Calculations on the 119Sn Mössbauer spectrum of BaSn2O3 (space group Imma) with r2SCAN yield a δIS (Sn, rel. to CaSnO3 or SnO2) of 2.35 mm/s, a quadrupole splitting ΔEQ of Sn of 2.22 mm/s, an electric field gradient Vzz at Sn of -26.4 ×10²¹ V/m² and a ηQ(Sn) of 0.30.

Calculations on Ga2MgPdZn (space group P21/m, #11) with r2SCAN yield a bare conduction-electron plasma energy Ep of 4.84 eV, an unscreened plasma energy (minimum over polarisation directions) of 3.28 eV, an energy of the lowest-lying plasmon of 13.58 eV, a plasmonic figure of merit −ε′/ε″ at 633 nm of 0.19, a solar absorptivity of the opaque material of 37 % and a daylight transmittance of a 10 nm film of 15 %.